Pb$_{2}$CaSrS$_{4}$ (Imma) by LDA (remark: doubtful: it includes the strain energy of another functional's geometry) -> heat of formation -1.6 eV per atom